DFT results

With PBEsol ΔSCF on r2SCAN+rVV10 geometries, we obtain for a surface Co atom (bonded to 7 Si, and to Ti of the adsorbate; 0.5 Å below the adsorbate-free surface's top heavy atom) beside intact adsorbed TiF4 on CoSi$_{2}$(111) without adsorbates, its outer trilayer consisting of one Co plane between two Si planes (adsorbate coverage of 0.91 per nm²) (remark: its lab check passed, but had no case like this; its calibration, in a metal, may not carry over) a core-level Co 2p3/2 binding energy (from the Fermi level, calibrated to one measured line) of 778.79 eV.

Calculations on a surface Co atom (bonded to 9 Co, and to N of the adsorbate; 0.4 Å above the adsorbate-free surface's top heavy atom) beside intact adsorbed SiMe3(NMe2) on bare Co(0001) slab (adsorbate coverage of 1.19 per nm²) with PBEsol ΔSCF on r2SCAN+rVV10 geometries (remark: its lab check passed, but had no case like this; its calibration, in a metal, may not carry over; about the mean of a spin-split line) yield a core-level Co 2p3/2 binding energy (from the Fermi level, calibrated to one measured line) of 778.14 eV.

Calculations on a Co atom (bonded to 5 C and Co) of intact adsorbed dicobalt hexacarbonyl tert-butylacetylene on Ir(111) surface with a 1/4 ML (2×2) oxygen overlayer in fcc hollow sites (adsorbate coverage of 0.98 per nm²) with RPBE ΔSCF on r2SCAN+rVV10 geometries (remark: its lab check passed, but had no case like this; its calibration, in a metal, may not carry over; at best metastable, as a reacted form is lower; less sure for a transition metal in a compound) yield a core-level Co 2p3/2 binding energy (from the Fermi level, calibrated to one measured line) of 780.03 eV.

Calculations on a Co atom (in C10H8Co; bonded to 10 C, and to Ru of the surface) of reacted CoCp2 (split into C10H8Co (on Ru) and 2 × H (on Ru)) on bare RuAl(110) (coverage 1.00 per nm²) with r2SCAN ΔSCF on r2SCAN+rVV10 geometries (remark: its lab check passed, but had no case like this; its calibration, in a metal, may not carry over; other products may be lower; less sure for a transition metal in a compound) yield a core-level Co 2p3/2 binding energy (from the Fermi level, calibrated to one measured line) of 779.28 eV.